DFT results

| compound | symmetry | theory | result |
|---|---|---|---|
| strontium copper tellurate | No. 87 | DFT-r2SCAN | net spin moment 0.00 μB/atom |
| ZnInGaTe2Se2 | P1 | DFT-HSE06 | calculated direct band gap 1.93 eV; calculated E_gap with SO coupling 1.75 eV; calculated min. direct gap (incl. SOC) 1.75 eV |